gas-phase reaction NHI2 → NI2 + H
functional: PBE0-D3(BJ)
R(N-H_LG) in the reactant, LG = leaving group: 1.019 angstrom
total Wiberg-Mayer bond order to the dissociating ligand: 0.88
reciprocal of the compliance constant of the bond that breaks: 675 N/m
q_Bader(leaving ligand) in the reactant: 0.40 e
bond snapping energy (electronic, unrelaxed fragments): 372 kJ mol⁻¹

gas-phase reaction NHF2 → NF2 + H
functional: PBE0-D3(BJ)
R(N-H_LG) in the reactant, LG = leaving group: 1.026 angstrom
total Wiberg-Mayer bond order to the dissociating ligand: 0.85
reciprocal of the compliance constant of the bond that breaks: 638 N/m
q_Bader(leaving ligand) in the reactant: 0.40 e
bond snapping energy (electronic, unrelaxed fragments): 327 kJ mol⁻¹